DFT results

formula; space group; functional; result
Al₇P₃As₄; R3m; PET-OMAD-S (machine-learned potential); "C44 33.91 GPa; Poisson's ratio from the Hill-averaged bulk and shear moduli 0.277; Vickers hardness HV from an empirical formula 5.861 GPa; speed of sound (longitudinal, polycrystalline) 6.304 km/s; S-wave velocity of the polycrystalline material 3.503 km/s; Debye temperature derived from elastic moduli 415.8 K"
CaLa₂Te₃; P-3m1; r²SCAN; cell volume per atom 33.7 Å3/atom